DFT results

intermediate 1 for oxidative attack of H2O2 on the Si-Sn bond of SiF3-SnH3 (SiGeSn model cluster) in aqueous solution, 3 further explicit waters, etchant at 1 mol/L, multistep oxidation; at this point: adduct; ωB97M-V/SMD//B3LYP-D4; Si-Sn Wiberg bond order (bond to the leaving group) 0.83; partial charge on the central Si from IAO population analysis 1.62 e; IAO charge on the leaving Sn 0.39 e; new-bond Si–O Wiberg index 0.52